Calculated properties

According to LC-ωPBE, an As-for-P substitution in chalcopyrite cadmium tin phosphide in I-42d, #122 (1/16 substitution) has a computed widest gap near the Fermi level of 5.946 eV and a computed gap between filled and empty levels of 5.946 eV. As measured, undoped CdSnP2 (I-42d) has a band gap of 1.2 eV.
According to r²SCANh, Sc substituting for Ni in ilmenite NiTiO3 in R-3 (12.5% Sc) (remark: not the ground state) has a net spin moment of the cell of 13 μB and a largest spin moment on one atom of 1.707 μB.
At the EV93 level, Pd3Ag5 in Cmmm shows a density of states within about 0.4 eV of the Fermi level of 0.387 states/eV per atom.
According to BEEF-vdW, a Se-for-As substitution (site 2 of 2) in Ba2GeAs2 in P21/c, #14 (1/16 substitution) (remark: doubtful: it includes the strain energy of another functional's geometry) has a substitution energy of -0.8 eV.
At the optB86b-vdW level, a (110)-oriented surface of Sc2RhZn in Fm-3m, #225 (9.2 Å thick film) shows a density of states within about 0.2 eV of the Fermi level of 0.895 states/eV per atom.
At the DFT (r2SCAN) level, Sr2IrO4 in I4/mmm shows a density of states within about 0.4 eV of the Fermi level of 0.318 states/eV per atom and a spin polarisation near the Fermi level of -38.47 %.
According to DFT (LDA), a (010)-oriented surface of SnGeSeTe in Cc, #9 (4.2 Å thick film) has a computed smallest direct gap of 0.847 eV.
According to hybrid DFT (HSE06), a neutral Y-on-Fe antisite in Y2Fe3Al in P63/mmc (36-atom cell) (remark: doubtful: the cells may be in different spin or electronic states, so their differences needn't come from the stated change) has a density of states within about 0.4 eV of the Fermi level of 0.533 states/eV per atom, a spin polarisation near the Fermi level of -21.05 %, a net spin moment of the cell of 34.93 μB and a largest spin moment on one atom of 2.850 μB.